Computed values

[r2SCAN+rVV10//rev-vdW-DF2] the reaction Mo(CH2CHCH2)4* + H* → Mo(CH2CHCH2)3* + CH3CHCH2* on Mo(110) precovered with 11.4 H per nm², 1.75 nm² cell (remark: the same calculation in rev-vdW-DF2 missed its lab check on clean surfaces' barriers; the barrier may be too high, as the path starts above the reactants' lowest state; an earlier saddle may be higher): barrier height from the separately adsorbed reactants = 2.54 eV